First-principles data

According to r2SCAN with HSE06 band edges, Nb on the Zr site (NbZr) in Mg4ZrN4 (space group P-1) (at the defect's most favorable μ limit) (remark: further charges may be stable; Its formation energy is below zero at every Fermi level, so either the crystal takes up this defect in bulk, or a competing phase that would limit it isn't listed) has a formation energy in the +1 charge state with the Fermi level at the valence band maximum of -2.63 eV and a formation energy in the 0 charge state with the Fermi level at the valence band maximum of -0.25 eV. According to r2SCAN with HSE06 band edges, La on Ba's site in BaHf2O5 (space group C2/m) (site 4i at 0.15 0 0.5, in the growth that favours it most) (remark: further charges may be stable) has a formation energy in the +1 charge state with the Fermi level at the valence band maximum of -4.05 eV.